DFT results

Formula  Case  Method  Result
isolated H atom on suspended monolayer h-BN with one N monovacancy  at the top of the barrier to passing through, sides of the relaxed defect inequivalent, one called upper  r2SCAN+rVV10  frozen-sheet ν̃_harm of the highest guest mode 3131 1/cm; harmonic frequency of the adsorbate's 2nd highest mode (frozen substrate) 1285 1/cm; harmonic wave number of the guest with the sheet clamped, 3rd highest mode, imaginary as negative -496 1/cm
one Ne atom on free-standing monolayer 1H-MoS2 with a vacancy of one Mo and all its six S neighbours  transition-state structure for through-plane transport  r2SCAN+rVV10  frozen-sheet ν̃_harm of the highest guest mode 141 1/cm; harmonic frequency of the adsorbate's 2nd highest mode (frozen substrate) 135 1/cm
one HCl molecule on free-standing monolayer h-BN with a triangular 16-atom hole (ten B and six N) whose 12 rim atoms are replaced by O  at the top of the barrier to passing through, sides of the relaxed defect inequivalent, one called upper  r2SCAN+rVV10  frozen-sheet ν̃_harm of the highest guest mode 2802 1/cm; harmonic frequency of the adsorbate's 2nd highest mode (frozen substrate) 385 1/cm; 3rd highest harmonic vibrational frequency of the guest (sheet fixed) 346 1/cm